Compound & Symmetry & Method & Bulk modulus [GPa] \\
\hline
OsPt$_{3}$Si$_{2}$ & P-4m2, #115 & r2SCAN & 242 \\
CsSrRu$_{4}$As$_{4}$ & Cmmm, #65 & r2SCAN & 67 \\
Zr$_{2}$TaGa & Fm-3m, #225 & r2SCAN & 123 \\
KSc$_{2}$Hf$_{3}$B$_{8}$O$_{2}$ & P-3m1, #164 & r2SCAN & 186 \\